First-principles data

With r²SCAN, we obtain for Y3AuZn2 (space group P4/mmm) an ε_1 at 633 nm of 0.36 and an optical dielectric constant (imaginary part, 633 nm) of 15.